First-principles data

Compound, Space group, Method, net magnetization [Bohr magnetons per atom]
Cs₃K₂PuF₉, "P-3m1, trigonal", r2SCAN meta-GGA, 0.27